Computed values

DFT-r2SCAN predicts that FeTa$_4$P (P4/nbm) has a magnetic moment of 0.0 μB per atom.
HSEsol gives CsBiCl6 (F-43m) a magnetic moment of 0.0 μB per atom.
DFT-r2SCAN gives NiCo$_3$Zr$_2$ (R$\bar{3}$m) a magnetic moment of 0.6 μB per atom.
r2SCAN+rVV10 gives NiPO4 (C2/c) (remark: the magnetic order is undecided) a magnetic moment of 0.2 μB per atom.
DFT-r2SCAN predicts that iron trihydride (FeH$_3$) (Pm$\bar{3}$m) has a magnetic moment of 0.0 μB per atom.
DFT-r2SCAN predicts that Bi$_2$GdO$_4$F (P4/mmm) has a magnetic moment of 0.0 μB per atom.
DFT-r2SCAN predicts that VTaO$_4$ (Cmmm) has a magnetic moment of 0.0 μB per atom.
DFT-r2SCAN predicts that Au$_2$ThNaGe$_2$ (P$\bar{3}$m1) has a magnetic moment of 0.0 μB per atom.
r2SCAN+rVV10 gives Ra4CuO5 (I4/m) a magnetic moment of 0.0 μB per atom.
DFT-r2SCAN gives Ni$_2$Co$_2$P (P4/nmm) (remark: the magnetic order is undecided) a magnetic moment of 0.6 μB per atom.
DFT-PBE gives Ir$_3$MnSi (P4/nmm) a magnetic moment of 0.0 μB per atom.
r2SCAN+U predicts that CoBa$_2$SbO$_6$ (I4/mmm) has a magnetic moment of 0.0 μB per atom.
r2SCAN+U gives manganese orthogermanate (Mn$_2$GeO$_4$) (Fd$\bar{3}$m) a magnetic moment of 0.0 μB per atom.
r2SCAN+rVV10 predicts that TlMnAs (P4/nmm) has a magnetic moment of 0.0 μB per atom.
DFT-r2SCAN predicts that Mn3RhGe4 (R3) has a magnetic moment of 1.1 μB per atom.
r2SCAN+U gives V$_2$LiO$_4$ spinel a magnetic moment of 0.4 μB per atom.
DFT-r2SCAN predicts that HgCs$_2$F$_2$ (P4/nmm) has a magnetic moment of 0.0 μB per atom.
DFT-r2SCAN predicts that Gd$_6$SiS$_7$ (R3) has a magnetic moment of 0.0 μB per atom.
DFT-r2SCAN gives Ga$_2$ZnNi$_5$ (Pmm2) a magnetic moment of 0.0 μB per atom.
DFT-r2SCAN predicts that Tc$_2$PrNaO$_6$ (Pmn2$_1$) (remark: 4f moments left out) has a magnetic moment of 0.0 μB per atom.
DFT-r2SCAN gives WNa$_3$O$_4$Cl (P4/nmm) a magnetic moment of 0.0 μB per atom.
r2SCAN+U predicts that Mn2VO4 (Pna21) (remark: the magnetic order is undecided) has a magnetic moment of 0.0 μB per atom.
DFT-r2SCAN gives Os$_2$LaCsO$_7$ (P4/mmm) a magnetic moment of 0.0 μB per atom.
DFT-r2SCAN gives CuAu-ordered copper aluminum disulfide a magnetic moment of 0.0 μB per atom.